DFT results

[RPBE//rev-vdW-DF2] reaction Zr(N(CH3)2)2* + H* → Zr(N(CH3)2)* + HN(CH3)2* on Si-terminated ZrSi2(021) (axes c < a < b) (remark: this method puts whole depositions too far uphill): reaction energy for separately adsorbed reactants and products = 0.16 eV
[r²SCAN+rVV10] bare (001) surface of C54-TiSi₂, surface Ti atom (bonded to 8 Si, and to N of the adsorbate; level with the adsorbate-free surface's top heavy atom) beside intact adsorbed NF3, θ = 0.64 nm⁻² (remark: the thin slab distorts; the surface is metastable, as it has a lower form; at best metastable, as a reacted form is lower): d_min(Ti–Si) = 2.54 angstrom, distance from Ti to its farthest bonded Si neighbor = 2.89 angstrom, titanium–nitrogen bond distance to the adsorbate = 2.37 angstrom